Computed values

## NaAg3HfS4 (P-43m), neutral Ag-on-S antisite, 36-atom cell
PBEsol results
total magnetization of the cell: 1 μ_B
maximum spin magnetic moment on a single atom: 0.124 μ_B

## Br2CoH4O2 (No. 12), neutral interstitial oxygen, 27-atom simulation cell
SCAN+rVV10 results
total magnetization of the cell: 9.001 μ_B
maximum spin magnetic moment on a single atom: 2.649 μ_B

## brownmillerite Sr2In2O5 (Ima2), P substituting for O (site 1 of 3), 1 in 20
TASK results
total magnetization of the cell: 1 μ_B
maximum spin magnetic moment on a single atom: 0.405 μ_B

## ilmenite-type nickel titanate, palladium-on-nickel substitution, 1 of 8 replaced
r²SCAN+rVV10 results
remark: not the ground state
total magnetization of the cell: 16 μ_B
maximum spin magnetic moment on a single atom: 1.658 μ_B

## tetragonal CuO2Sr, molybdenum-on-strontium substitution, 1 of 8 replaced
HSE06 results
remark: doubtful
total magnetization of the cell: 2.043 μ_B

## Ge2Si7Sn5 (No. 8), neutral silicon monovacancy (site 1 of 7), 42-atom simulation cell
MS2 results
remark: doubtful
total magnetization of the cell: 0.346 μ_B
maximum spin magnetic moment on a single atom: 0.069 μ_B

## Pb5S3Se3Sn (No. 156), antimony-on-sulfur substitution (site 1 of 3), 1 of 9 replaced
M06-SX results
remark: doubtful
total magnetization of the cell: 0.991 μ_B

## lithium peroxide (No. 136), neutral hydrogen in an interstitial position, 32-atom simulation cell
r2SCAN results
remark: doubtful
total magnetization of the cell: 0.153 μ_B
maximum spin magnetic moment on a single atom: 0.162 μ_B

## AgAu2CsSe2 (No. 12), neutral selenium antisite on the silver site, 36-atom simulation cell
r²SCAN+D3(BJ) results
remark: doubtful: the moment doesn't fit the electron count, so bands are partly filled on this k-mesh
total magnetization of the cell: 0.818 μ_B
maximum spin magnetic moment on a single atom: 0.257 μ_B

## Cs2F6GaRb (No. 225), neutral rubidium monovacancy, 40-atom simulation cell
r²SCAN+D3(BJ) results
total magnetization of the cell: 1 μ_B
maximum spin magnetic moment on a single atom: 0.065 μ_B

## As2CaRb2Sr (No. 115), neutral strontium monovacancy, 24-atom simulation cell
LDA results
total magnetization of the cell: 1.977 μ_B
maximum spin magnetic moment on a single atom: 0.160 μ_B

## BaNiGa2 (Cmcm), Fe substituting for Ni, 1 in 8
r²SCAN+rVV10 results
remark: doubtful
total magnetization of the cell: 2.361 μ_B

## silica (No. 1), hydrogen-on-oxygen substitution (site 3 of 8), 1 of 32 replaced
PBEsol results
total magnetization of the cell: 1 μ_B
maximum spin magnetic moment on a single atom: 0.143 μ_B

## cesium magnesium bromide (No. 194), neutral interstitial bromine, 30-atom simulation cell
PBEsol+SOC results
total magnetization of the cell: 0.993 μ_B
maximum spin magnetic moment on a single atom: 0.311 μ_B
largest single-atom μ_orb (magnitude): 0.007 μ_B

## NiPbF6 (R-3), Bi substituting for Pb, 1 in 4
r²SCAN+rVV10 results
total magnetization of the cell: 9 μ_B
maximum spin magnetic moment on a single atom: 1.863 μ_B

## As5B2Ga4Sb (No. 156), neutral boron monovacancy (site 1 of 2), 36-atom simulation cell
HSE06 results
remark: doubtful
total magnetization of the cell: 0.500 μ_B
maximum spin magnetic moment on a single atom: 0.078 μ_B

## CuLi5O4 (No. 12), neutral lithium monovacancy (site 2 of 3), 40-atom simulation cell
vdW-DF-cx results
total magnetization of the cell: 1 μ_B
maximum spin magnetic moment on a single atom: 0.151 μ_B

## La4SSe5 (Immm), neutral La vacancy (next to 6 Se), 30-atom cell
B1WC results
remark: doubtful
total magnetization of the cell: 0.003 μ_B
maximum spin magnetic moment on a single atom: 0.001 μ_B

## rhombohedral LaGaO3 (R-3c), W substituting for La, 1 in 6
r²SCAN+D3(BJ)-ATM results
total magnetization of the cell: 3 μ_B
maximum spin magnetic moment on a single atom: 1.720 μ_B

## AmBi (No. 166), lead-on-bismuth substitution, 1 of 14 replaced
PBEsol results
total magnetization of the cell: 0.000 μ_B
maximum spin magnetic moment on a single atom: 6.330 μ_B

## GeO8TiZr2 (No. 82), gallium-on-germanium substitution, 1 of 4 replaced
LDA results
remark: doubtful: the moment doesn't fit the electron count, so bands are partly filled on this k-mesh
total magnetization of the cell: 0.547 μ_B
maximum spin magnetic moment on a single atom: 0.041 μ_B

## Al6GaP7 (No. 146), titanium-on-aluminum substitution (site 2 of 2), 1 of 12 replaced
PBEsol results
total magnetization of the cell: 0.997 μ_B
maximum spin magnetic moment on a single atom: 0.705 μ_B

## Cs2I5STa (No. 107), phosphorus-on-sulfur substitution, 1 of 4 replaced
rev-vdW-DF2 results
total magnetization of the cell: 1.001 μ_B
maximum spin magnetic moment on a single atom: 0.173 μ_B

## CdMn2Br6, neutral Cd vacancy in a sheet, 36-atom cell
r2SCAN results
total magnetization of the cell: 38 μ_B
maximum spin magnetic moment on a single atom: 4.426 μ_B